DFT results

We ran BLYP on a C atom occupying a P lattice site (next to 1 Al and 3 Ga) in Al2Ga2NP3 (space group #156) (16.7% C doping) (remark: doubtful) and found that its net spin moment of the cell is 0.054 μB and its largest spin moment on one atom is 0.023 μB.

We ran r2SCAN+rVV10 on substitutional Cl (site 2 of 2) in 2H graphite (C) (2.78% Cl doping) (remark: doubtful: the moment doesn't fit the electron count, so bands are partly filled on this k-mesh) and found that its net spin moment of the cell is 0.656 μB and its largest spin moment on one atom is 0.072 μB.

When a Mn atom occupying a Ti lattice site in SnTi2PbO6 (space group #38) (1 out of 8) is calculated with BLYP+U, the net spin moment of the cell is 3.001 μB and the largest spin moment on one atom is 2.863 μB.

We ran DFT (PBEsol) on a Li atom occupying a W lattice site in tetragonal WO3 (space group #129) (1 out of 8) (remark: doubtful: the cell isn't fully relaxed) and found that its net spin moment of the cell is 0.814 μB and its largest spin moment on one atom is 0.079 μB.

We ran r2SCAN meta-GGA on a Sc atom occupying a Ca lattice site in α-PbO2-type CaCl2 (1 out of 8) and found that its net spin moment of the cell is 1 μB and its largest spin moment on one atom is 0.741 μB.

We ran MGGAC on a Na atom occupying a Sc lattice site in WSc6O12 (space group #148) (8.33% Na doping) and found that its net spin moment of the cell is 1.997 μB and its largest spin moment on one atom is 0.519 μB.

When a Fe atom occupying a Ti lattice site (8-fold site) in Ti5Ge3 (space group #193) (1 out of 20) is calculated with r2SCAN meta-GGA (remark: doubtful), the net spin moment of the cell is 3.042 μB.

When Ge substituting for Ta in Ba2BiTaO6 (space group C2/m) (1 in 4) is calculated with HSE06 hybrid DFT (remark: doubtful), the net spin moment of the cell is 1 μB.

When a neutral Hf vacancy in HfK2TeO6 (space group #225) (simulation box of 40 atoms) is calculated with PBEsol+SOC (remark: doubtful: the moment doesn't fit the electron count, so bands are partly filled on this k-mesh), the net spin moment of the cell is 2.676 μB, the largest spin moment on one atom is 0.246 μB and the largest orbital moment on one atom, in size is 0.004 μB.

We ran r2SCAN meta-GGA on a Zr atom occupying a Zn lattice site in stannite ZnCu2SiTe4 (1 out of 5) (remark: doubtful) and found that its net spin moment of the cell is 0.000 μB and its largest spin moment on one atom is 0.000 μB.

When a P atom occupying a Te lattice site (site 2 of 4) in Mo2WSe2Te4 (space group #156) (1 out of 28) is calculated with r2SCAN meta-GGA, the net spin moment of the cell is 1 μB and the largest spin moment on one atom is 0.234 μB.

When Ta substituting for Zn in wurtzite ZnS (space group P63mc) (1 in 18) is calculated with AM05 (remark: doubtful: the moment doesn't fit the electron count, so bands are partly filled on this k-mesh), the net spin moment of the cell is 2.751 μB and the largest spin moment on one atom is 1.451 μB.